Calculated properties

an extra Li atom in amorphous TiN, relaxed from the largest voids, mean over sites by PBEsol on r2SCAN geometries (remark: the same calculation in r2SCAN missed its lab check; a learned potential made the glass; other atoms move most in some hops; the glass settled further at some sites; some hops end in hardly any well; an estimate, as the glass settled further at some sites; single hops understate the barrier to diffusion) => solution energy at the saddle point of the lowest-barrier hop, relative to bulk Li 0.44 eV
additional molybdenum atom in the amorphous Ru46W28N26 matrix, inserted into the largest voids, then relaxed, average over sites by RPBE on r2SCAN geometries (remark: the same calculation in r2SCAN missed its lab check; a learned potential made the glass; other atoms move most in some hops; some hops don't start from their lowest state; an estimate, as the glass settled further at some sites; single hops understate the barrier to diffusion) => solution energy at the saddle point of the lowest-barrier hop, relative to bulk Mo 1.55 eV
additional tungsten atom in the amorphous W50Si20N30 matrix, inserted into the largest voids, then relaxed, average over sites by PBEsol on r2SCAN geometries (remark: the same calculation in r2SCAN missed its lab check; a learned potential made the glass; an estimate, as the glass settled further at some sites; other atoms move most in some hops; single hops understate the barrier to diffusion) => solution energy at the saddle point of the lowest-barrier hop, relative to bulk W 2.17 eV
additional phosphorus atom in the amorphous Ta2N matrix, inserted into the largest voids, then relaxed, average over sites by r2SCAN meta-GGA (remark: this method missed its lab check; a learned potential made the glass; the glass settled further at some sites; other atoms move most in some hops; an estimate, as the glass settled further at some sites; single hops understate the barrier to diffusion) => solution energy at the saddle point of the lowest-barrier hop, relative to bulk P 0.20 eV
additional phosphorus atom in the amorphous W2C matrix, inserted into the largest voids, then relaxed, average over sites by RPBE on r2SCAN geometries (remark: the same calculation in r2SCAN missed its lab check; a learned potential made the glass; an estimate, as the glass settled further at some sites; the glass settled further at some sites; single hops understate the barrier to diffusion) => solution energy at the saddle point of the lowest-barrier hop, relative to bulk P 1.77 eV
additional bismuth atom in the amorphous Ti37Al27C36 matrix, inserted into the largest voids, then relaxed, average over sites by RPBE on r2SCAN geometries (remark: the same calculation in r2SCAN missed its lab check; a learned potential made the glass; other atoms move most in some hops; an estimate, as the glass settled further at some sites; single hops understate the barrier to diffusion) => solution energy at the saddle point of the lowest-barrier hop, relative to bulk Bi 3.26 eV